DFT results

compound & space group & case & theory & result \\
\hline
AlBNP & P$\bar{6}$m2 & -0.8% biaxial strain in the (0001) plane & PET-OMat-S+D3(BJ) (machine-learned potential) & energy relative to the unstrained cell 3.630 meV/atom; mean in-plane stress, positive in tension -5.094 GPa \\
cesium lithium chromate & F$\bar{4}$3m & +3% biaxial strain in the (111) plane & PET-MAD-S 1.6 (machine-learned potential) & energy relative to the unstrained cell 6.984 meV/atom; mean in-plane stress, positive in tension 1.964 GPa \\
ordered InP$_{0.5}$As$_{0.5}$ & P$\bar{4}$m2 & +3% biaxial strain in the (001) plane & GGA-PBE & energy relative to the unstrained cell 10.42 meV/atom; mean in-plane stress, positive in tension 2.054 GPa \\
rocksalt scandium nitride & Fm$\bar{3}$m & -0.75% biaxial strain in the (001) plane & GGA-PBEsol & energy relative to the unstrained cell 2.099 meV/atom; mean in-plane stress, positive in tension -3.834 GPa \\
Al2TaNbN4O2 & P1 & +2% biaxial strain in the (001) plane, other dimensions held & SevenNet-l3i5+D3(BJ) (machine-learned potential) & energy relative to the unstrained cell 9.942 meV/atom; mean in-plane stress, positive in tension 4.819 GPa \\
AuAl$_{2}$ & I4/mcm & +2.25% biaxial strain in the (110) plane, other dimensions held & EAM (force field) & energy relative to the unstrained cell 10.75 meV/atom; mean in-plane stress, positive in tension 3.947 GPa \\
LaH$_{2}$F & P6/mmm & -2% uniaxial strain along [11-20] & SevenNet-l3i5+D3(BJ) (machine-learned potential) & energy relative to the unstrained cell 2.312 meV/atom; uniaxial stress, positive in tension -2.295 GPa \\
In2GaAlAs4 & Pmm2 & +0.5% biaxial strain in the (100) plane & PET-OMat-S (machine-learned potential) & energy relative to the unstrained cell 0.467 meV/atom; mean in-plane stress, positive in tension 0.562 GPa \\
ordered Cd$_{0.5}$Hg$_{0.5}$Te & Pmc2$_{1}$ & +3.6% uniaxial strain along [100], other dimensions held & Stillinger-Weber (force field) & energy relative to the unstrained cell 8.728 meV/atom; uniaxial stress, positive in tension 2.255 GPa \\
Sc2Nb2CN3 & R-3m & -3% biaxial strain in the (0001) plane & PET-MAD-S 1.6 (machine-learned potential) & energy relative to the unstrained cell 29.20 meV/atom; mean in-plane stress, positive in tension -13.53 GPa \\
rocksalt silver bromide & - & -0.5% biaxial strain in the (111) plane & PET-MAD-S 1.6+D3(BJ) (machine-learned potential) & energy relative to the unstrained cell 0.010 meV/atom; mean in-plane stress, positive in tension -0.061 GPa \\
HfTi3O8 & P2 & +1.5% biaxial strain in the (001) plane & GGA-PBE & energy relative to the unstrained cell 4.386 meV/atom; mean in-plane stress, positive in tension 4.431 GPa \\
RuSrBaO$_{4}$ & I4mm & -3% biaxial strain in the (001) plane & SevenNet-0 (machine-learned potential) & energy relative to the unstrained cell 13.44 meV/atom; mean in-plane stress, positive in tension -5.306 GPa \\
VNbTi$_{2}$S$_{8}$ & Pmmm & +3% shear strain between [010] and [100] & SevenNet-0 (machine-learned potential) & energy relative to the unstrained cell 2.031 meV/atom; shear stress 1.104 GPa \\
Mg5ZnO6 & Cmmm & +0.5% biaxial strain in the (001) plane & GGA-PBEsol & energy relative to the unstrained cell 0.384 meV/atom; mean in-plane stress, positive in tension 1.552 GPa \\
arsenic pentoxide & Fdd2 & +2.4% biaxial strain in the (100) plane & MACE-MPA-0 (machine-learned potential) & energy relative to the unstrained cell 2.213 meV/atom; mean in-plane stress, positive in tension 0.855 GPa \\